## amorphous indium zinc oxide with an atomic In:Zn ratio of 1:5, O atom (neighbours Zn at 1.89 Å (which has 3 O), Zn at 1.97 Å (4 O), Zn at 2.01 Å (4 O), In at 2.23 Å (4 O); 3.37 Å from the defect) at an O vacancy holding one H (charge 0; as H on metal; the missing O was bonded to 3 In; nearest metals In at 2.1 Å, In at 2.2 Å, In at 2.8 Å, In at 3.5 Å and Zn at 3.6 Å)
HSE06 on r2SCAN geometries results
remark: a learned potential made the glass; it may ionize in a larger cell; this form is never the stable one in HSE06
site-projected s spin magnetisation (PAW sphere): 0.009 electrons
p component of the local spin magnetization in the PAW sphere: 0.056 electrons

## non-crystalline InGaZnO₄ formed by cooling at 270 kelvin per picosecond, H atom (neighbours Zn at 1.69 Å (which has 4 O), In at 1.94 Å (5 O); nearest O at 2.39 and 2.48 Å) at an O vacancy with one H 3.0 Å away (charge 0; as H on metal; the missing O was bonded to 1 In, 1 Ga and 1 Zn; the metals nearest to the vacant site are Zn at 1.7 Å, In at 2.1 Å, Ga at 2.5 Å, Zn at 3.2 Å and Zn at 3.5 Å)
LAK on r2SCAN geometries results
remark: a learned potential made the glass; this form is never the stable one in HSE06
site-projected s spin magnetisation (PAW sphere): 0.002 electrons

## amorphous InGaZnO_x (In/Ga/Zn molar ratio 1/1/2), O atom (neighbours Ga at 1.86 Å (which has 3 O), Zn at 1.96 Å (4 O), Zn at 2.09 Å (5 O), Zn at 2.10 Å (4 O); 3.26 Å from the defect) at an O vacancy with one H 3.4 Å away (charge 0; as H on metal; the missing O was bonded to 2 Ga and 1 Zn; the metals nearest to the vacant site are Ga at 1.3 Å, Ga at 2.0 Å, Zn at 2.6 Å, Zn at 3.1 Å and Zn at 3.4 Å)
HSE06 on r2SCAN geometries results
remark: a learned potential made the glass; this form is never the stable one in HSE06
site-projected s spin magnetisation (PAW sphere): 0.003 electrons
p component of the local spin magnetization in the PAW sphere: 0.057 electrons

## amorphous In-Zn oxide (In:Zn = 1:2), Zn atom (neighbours O at 1.87, 2.00 and 2.03 Å; nearest metal Zn at 2.75 Å; 1.94 Å from the defect) with the most spin in its sphere at an O vacancy with one H 2.7 Å away (charge 0; as H on metal; the missing O was bonded to 1 In and 3 Zn; the metals nearest to the vacant site are Zn at 1.8 Å, Zn at 1.9 Å, Zn at 1.9 Å, In at 2.6 Å and In at 2.9 Å)
r2SCAN results
remark: a learned potential made the glass; it may ionize in a larger cell; this form is never the stable one in HSE06
site-projected s spin magnetisation (PAW sphere): 0.065 electrons
p component of the local spin magnetization in the PAW sphere: 0.060 electrons
l = 2 spin population in the atom's PAW augmentation sphere: 0.001 electrons